At the r2SCAN level, orthorhombic GaAl₃SbPAs₂ (Imm2) (Imm2 order with 50% unlike pairs) shows a formation energy per atom of -0.48 eV atom⁻¹.